Computed values

According to SCAN+rVV10, neutral S on the C site (2-fold site) in triclinic H8CdC4N6S4 (P-1) (46-atom cell, chemical potentials of the pure elements) (remark: doubtful: it includes the strain energy of another functional's geometry) has a formation energy of 1.00 eV.
At the r2SCAN+rVV10+SOC level, neutral Ga on the Pt site in rhombohedral Pt3GaO8 (R-3m) (24-atom cell, chemical potentials of the pure elements) shows a formation energy of -2.33 eV.
At the BEEF-vdW level, a neutral O vacancy (site 4 of 4) in monoclinic Lu2TaNbO8 (P2) (24-atom cell, chemical potentials of the pure elements) (remark: doubtful: it includes the strain energy of another functional's geometry) shows a formation energy of 6.20 eV.
According to PET-OMat-S (machine-learned potential), neutral interstitial Ga in monoclinic Sr2IrGa2 (C2/m) (30-atom cell, chemical potentials of the pure elements) has a formation energy of 0.59 eV.
At the r2SCAN level, neutral B at an interstitial site in rhombohedral Fe4GaGe3 (R3) (32-atom cell, chemical potentials of the pure elements) (remark: doubtful) shows a formation energy of 2.10 eV.
At the r2SCAN level, neutral P on the Hg site in rhombohedral Cs4HgP2 (R-3m) (28-atom cell, chemical potentials of the pure elements) shows a formation energy of 0.25 eV.
According to r2SCAN, neutral interstitial Ba in rhombohedral Ba2CaAu (R3m) (28-atom cell, chemical potentials of the pure elements) (remark: doubtful: the cell, or its vacuum, may be too small for this result) has a formation energy of 0.10 eV.
At the PBEsol level, a neutral N vacancy (site 5 of 7) in In4Ga3N7 (R3m) (42-atom cell, from the pure elements) shows a formation energy of 1.28 eV.
According to r2SCAN, a neutral Ba vacancy (12-fold site) in orthorhombic Ba5Bi3O (Fmmm) (36-atom cell, chemical potentials of the pure elements) has a formation energy of 2.84 eV.
According to PBEsol, neutral H at an interstitial site in trigonal Zr6ZnSb2 (P31m) (27-atom cell, chemical potentials of the pure elements) has a formation energy of -0.88 eV.
At the r2SCAN+SOC level, a neutral Te vacancy (site 1 of 2) in monoclinic Sc6Ge2PTe3 (C2/m) (36-atom cell, chemical potentials of the pure elements) (remark: doubtful: it includes the strain energy of another functional's geometry) shows a formation energy of 3.78 eV.
At the SevenNet-0 (machine-learned potential) level, neutral Pt on the Se site (site 4 of 6) in trigonal Hf4PtSe6Te4 (P3m1) (45-atom cell, chemical potentials of the pure elements) (remark: doubtful: it includes the strain energy of another functional's geometry) shows a formation energy of 2.17 eV.